Computed values

| Compound | System | Theory | Shortest bond length from As to the ligand's phenolic O [Å] | Longest bond length from As to the ligand's phenolic O [Å] | Shortest bond length from As to hydroxide [Å] | Longest bond length from As to hydroxide [Å] |
|---|---|---|---|---|---|---|
| [As(C$_6$H$_4$O$_2$)(OH)$_4$]− in water | octahedral, singlet, ligand bound by 2 phenolic O; ligand, in any protonation state: catecholate | B3LYP-D4/C-PCM with no outer waters | 1.901 | 1.917 | 1.817 | 1.844 |